Simulation summary

HSE06 + spin-orbit coupling predicts that n-type carriers in Hg4 S1 Se3 (space group No. 31) has a Seebeck coefficient at 600 K (doping 1e+18 per cm³) of -81 μV/K and a Seebeck coefficient at 600 K (doping 1e+19 per cm³) of -72 μV/K.
HSE06 + spin-orbit coupling gives holes in SnTaF7 (space group P21/m) a Seebeck coefficient at 600 K (doping 1e+18 per cm³) of 804 μV/K, a Seebeck coefficient at 600 K (doping 1e+19 per cm³) of 606 μV/K, a Seebeck coefficient at 600 K (doping 1e+20 per cm³) of 407 μV/K and a Seebeck coefficient at 600 K (doping 1e+21 per cm³) of 206 μV/K.
r²SCAN + spin-orbit coupling predicts that valence-band holes in Cu2 O5 Sr2 (space group No. 55) (remark: The undoped crystal's own electrons and holes change the coefficient by 10 μV/K or more up to 10²¹ per cm³ at 300 K, up to 10²¹ at 600 K and up to 10²¹ at 900 K, and the second set's often at heavier doping and lower temperature too. Those values, of which some even have their sign reversed, hang on the overlap, and on giving electrons and holes the same relaxation time. r2SCAN can close a real gap. HSE06 gives these bands a gap of 0.29 eV) has a Seebeck coefficient at 600 K (doping 1e+18 per cm³) of -26 μV/K, a Seebeck coefficient at 600 K (doping 1e+19 per cm³) of -26 μV/K, a Seebeck coefficient at 600 K (doping 1e+20 per cm³) of -25 μV/K and a Seebeck coefficient at 600 K (doping 1e+21 per cm³) of -11 μV/K.
r²SCAN + spin-orbit coupling predicts that electrons in Zn2SnGeN4 (space group I-4) has a Seebeck coefficient at 600 K (doping 1e+18 per cm³) of -327 μV/K, a Seebeck coefficient at 600 K (doping 1e+19 per cm³) of -150 μV/K and a Seebeck coefficient at 600 K (doping 1e+20 per cm³) of -48 μV/K.
HSE06 + spin-orbit coupling gives valence-band holes in As7 Ga8 Sb1 (space group No. 216) a Seebeck coefficient at 600 K (doping 1e+18 per cm³) of 524 μV/K, a Seebeck coefficient at 600 K (doping 1e+19 per cm³) of 329 μV/K, a Seebeck coefficient at 600 K (doping 1e+20 per cm³) of 158 μV/K and a Seebeck coefficient at 600 K (doping 1e+21 per cm³) of 64 μV/K.
r²SCAN + spin-orbit coupling predicts that valence-band holes in Mg1 P1 Te3 (space group No. 12) (remark: The undoped crystal's own electrons and holes change the coefficient by 10 μV/K or more up to 10¹⁸ per cm³ at 900 K, and the second set's often at heavier doping and lower temperature too. Those values hang on the gap, and on giving electrons and holes the same relaxation time. r2SCAN usually makes a gap too narrow. HSE06 gives these bands a gap of 1.44 eV) has a Seebeck coefficient at 600 K (doping 1e+18 per cm³) of 651 μV/K, a Seebeck coefficient at 600 K (doping 1e+19 per cm³) of 453 μV/K, a Seebeck coefficient at 600 K (doping 1e+20 per cm³) of 260 μV/K and a Seebeck coefficient at 600 K (doping 1e+21 per cm³) of 93 μV/K.
HSE06 + spin-orbit coupling predicts that valence-band holes in Al1 F6 Sc1 (space group No. 225) has a Seebeck coefficient at 600 K (doping 1e+18 per cm³) of 867 μV/K, a Seebeck coefficient at 600 K (doping 1e+19 per cm³) of 669 μV/K, a Seebeck coefficient at 600 K (doping 1e+20 per cm³) of 470 μV/K and a Seebeck coefficient at 600 K (doping 1e+21 per cm³) of 271 μV/K.
HSE06 + spin-orbit coupling predicts that valence-band holes in As1 Cs2 Na1 O4 (space group No. 11) (remark: The holes are so heavy that they may hop rather than move in bands, which the calculation assumes) has a Seebeck coefficient at 600 K (doping 1e+18 per cm³) of 848 μV/K, a Seebeck coefficient at 600 K (doping 1e+19 per cm³) of 650 μV/K, a Seebeck coefficient at 600 K (doping 1e+20 per cm³) of 452 μV/K and a Seebeck coefficient at 600 K (doping 1e+21 per cm³) of 257 μV/K.
r²SCAN + spin-orbit coupling gives holes in LiYSiO4 (space group P21/c) a Seebeck coefficient at 600 K (doping 1e+18 per cm³) of 741 μV/K, a Seebeck coefficient at 600 K (doping 1e+19 per cm³) of 542 μV/K, a Seebeck coefficient at 600 K (doping 1e+20 per cm³) of 346 μV/K and a Seebeck coefficient at 600 K (doping 1e+21 per cm³) of 167 μV/K.
r²SCAN + spin-orbit coupling predicts that n-type carriers in As2 Se2 Te1 (space group No. 12) (remark: The undoped crystal's own electrons and holes change the coefficient by 10 μV/K or more up to 10¹⁹ per cm³ at 900 K, and the second set's often at heavier doping and lower temperature too. Those values hang on the gap, and on giving electrons and holes the same relaxation time. r2SCAN usually makes a gap too narrow. HSE06 gives these bands a gap of 0.91 eV) has a Seebeck coefficient at 600 K (doping 1e+18 per cm³) of -490 μV/K, a Seebeck coefficient at 600 K (doping 1e+19 per cm³) of -299 μV/K, a Seebeck coefficient at 600 K (doping 1e+20 per cm³) of -130 μV/K and a Seebeck coefficient at 600 K (doping 1e+21 per cm³) of -72 μV/K.
HSE06 + spin-orbit coupling gives valence-band holes in Al1 F6 Rh1 (space group No. 148) (remark: The holes are so heavy that they may hop rather than move in bands, which the calculation assumes) a Seebeck coefficient at 600 K (doping 1e+18 per cm³) of 866 μV/K, a Seebeck coefficient at 600 K (doping 1e+19 per cm³) of 668 μV/K, a Seebeck coefficient at 600 K (doping 1e+20 per cm³) of 469 μV/K and a Seebeck coefficient at 600 K (doping 1e+21 per cm³) of 268 μV/K.
HSE06 + spin-orbit coupling gives holes in Rb2BaMo2O8 (space group R-3m) (remark: The holes are so heavy that they may hop rather than move in bands, which the calculation assumes) a Seebeck coefficient at 600 K (doping 1e+18 per cm³) of 834 μV/K, a Seebeck coefficient at 600 K (doping 1e+19 per cm³) of 635 μV/K, a Seebeck coefficient at 600 K (doping 1e+20 per cm³) of 438 μV/K and a Seebeck coefficient at 600 K (doping 1e+21 per cm³) of 244 μV/K.
r²SCAN + spin-orbit coupling predicts that n-type carriers in In2 P1 Sb1 (space group No. 122) (remark: The undoped crystal's own electrons and holes change the coefficient by 10 μV/K or more up to 10¹⁸ per cm³ at 900 K, and the second set's often at heavier doping and lower temperature too. Those values hang on the gap, and on giving electrons and holes the same relaxation time. r2SCAN usually makes a gap too narrow. HSE06 gives these bands a gap of 0.69 eV) has a Seebeck coefficient at 600 K (doping 1e+18 per cm³) of -196 μV/K and a Seebeck coefficient at 600 K (doping 1e+19 per cm³) of -77 μV/K.
r²SCAN + spin-orbit coupling gives valence-band holes in Cs2 F4 Hg1 (space group No. 139) a Seebeck coefficient at 600 K (doping 1e+18 per cm³) of 734 μV/K, a Seebeck coefficient at 600 K (doping 1e+19 per cm³) of 536 μV/K, a Seebeck coefficient at 600 K (doping 1e+20 per cm³) of 344 μV/K and a Seebeck coefficient at 600 K (doping 1e+21 per cm³) of 185 μV/K.
r²SCAN + spin-orbit coupling gives electrons in rock-salt CsBr (space group Fm-3m) a Seebeck coefficient at 600 K (doping 1e+18 per cm³) of -461 μV/K, a Seebeck coefficient at 600 K (doping 1e+19 per cm³) of -267 μV/K and a Seebeck coefficient at 600 K (doping 1e+20 per cm³) of -104 μV/K.
HSE06 + spin-orbit coupling predicts that n-type carriers in Hg1 Mg3 Se4 (space group No. 215) has a Seebeck coefficient at 600 K (doping 1e+18 per cm³) of -360 μV/K, a Seebeck coefficient at 600 K (doping 1e+19 per cm³) of -175 μV/K and a Seebeck coefficient at 600 K (doping 1e+20 per cm³) of -57 μV/K.
r²SCAN + spin-orbit coupling gives valence-band holes in niobium tetratelluride (space group No. 124) (remark: The undoped crystal's own electrons and holes change the coefficient by 10 μV/K or more up to 10²¹ per cm³ at 300 K, up to 10²¹ at 600 K and up to 10²¹ at 900 K, and the second set's often at heavier doping and lower temperature too. Those values, of which some even have their sign reversed, hang on the overlap, and on giving electrons and holes the same relaxation time. r2SCAN can close a real gap. HSE06 gives these bands no gap) a Seebeck coefficient at 600 K (doping 1e+18 per cm³) of -16 μV/K, a Seebeck coefficient at 600 K (doping 1e+19 per cm³) of -16 μV/K, a Seebeck coefficient at 600 K (doping 1e+20 per cm³) of -17 μV/K and a Seebeck coefficient at 600 K (doping 1e+21 per cm³) of -21 μV/K.
r²SCAN + spin-orbit coupling predicts that holes in BaSrAs2 (space group P-62m) (remark: The undoped crystal's own electrons and holes change the coefficient by 10 μV/K or more up to 10¹⁸ per cm³ at 600 K and up to 10¹⁹ at 900 K, and the second set's often at heavier doping and lower temperature too. Those values, of which some even have their sign reversed, hang on the gap, and on giving electrons and holes the same relaxation time. r2SCAN usually makes a gap too narrow. HSE06 gives these bands a gap of 0.82 eV) has a Seebeck coefficient at 600 K (doping 1e+18 per cm³) of 266 μV/K, a Seebeck coefficient at 600 K (doping 1e+19 per cm³) of 363 μV/K, a Seebeck coefficient at 600 K (doping 1e+20 per cm³) of 189 μV/K and a Seebeck coefficient at 600 K (doping 1e+21 per cm³) of 70 μV/K.
HSE06 + spin-orbit coupling predicts that valence-band holes in Mg1 Ru1 Sn4 (space group No. 140) has a Seebeck coefficient at 600 K (doping 1e+18 per cm³) of 3 μV/K, a Seebeck coefficient at 600 K (doping 1e+19 per cm³) of 3 μV/K, a Seebeck coefficient at 600 K (doping 1e+20 per cm³) of 5 μV/K and a Seebeck coefficient at 600 K (doping 1e+21 per cm³) of 8 μV/K.
r²SCAN + spin-orbit coupling predicts that valence-band holes in strontium pyrotantalate (space group No. 36) has a Seebeck coefficient at 600 K (doping 1e+18 per cm³) of 777 μV/K, a Seebeck coefficient at 600 K (doping 1e+19 per cm³) of 578 μV/K, a Seebeck coefficient at 600 K (doping 1e+20 per cm³) of 381 μV/K and a Seebeck coefficient at 600 K (doping 1e+21 per cm³) of 190 μV/K.
r²SCAN + spin-orbit coupling gives holes in Na2AuBi (space group Cmcm) (remark: The undoped crystal's own electrons and holes change the coefficient by 10 μV/K or more up to 10¹⁸ per cm³ at 300 K, up to 10¹⁹ at 600 K and up to 10²⁰ at 900 K, and the second set's often at heavier doping and lower temperature too. Those values hang on the gap, and on giving electrons and holes the same relaxation time. r2SCAN usually makes a gap too narrow. HSE06 gives these bands a gap of 0.39 eV) a Seebeck coefficient at 600 K (doping 1e+18 per cm³) of 75 μV/K, a Seebeck coefficient at 600 K (doping 1e+19 per cm³) of 276 μV/K, a Seebeck coefficient at 600 K (doping 1e+20 per cm³) of 191 μV/K and a Seebeck coefficient at 600 K (doping 1e+21 per cm³) of 69 μV/K.
r²SCAN + spin-orbit coupling predicts that valence-band holes in AgCNH₂S₂ (space group No. 122) has a Seebeck coefficient at 600 K (doping 1e+18 per cm³) of 787 μV/K, a Seebeck coefficient at 600 K (doping 1e+19 per cm³) of 588 μV/K, a Seebeck coefficient at 600 K (doping 1e+20 per cm³) of 390 μV/K and a Seebeck coefficient at 600 K (doping 1e+21 per cm³) of 192 μV/K.
r²SCAN + spin-orbit coupling gives electrons in La3AlS6 (space group Cmc21) a Seebeck coefficient at 600 K (doping 1e+18 per cm³) of -636 μV/K, a Seebeck coefficient at 600 K (doping 1e+19 per cm³) of -438 μV/K, a Seebeck coefficient at 600 K (doping 1e+20 per cm³) of -244 μV/K and a Seebeck coefficient at 600 K (doping 1e+21 per cm³) of -73 μV/K.
HSE06 + spin-orbit coupling gives electrons in AgNbO3 (space group Cmcm) a Seebeck coefficient at 600 K (doping 1e+18 per cm³) of -636 μV/K, a Seebeck coefficient at 600 K (doping 1e+19 per cm³) of -440 μV/K, a Seebeck coefficient at 600 K (doping 1e+20 per cm³) of -256 μV/K and a Seebeck coefficient at 600 K (doping 1e+21 per cm³) of -107 μV/K.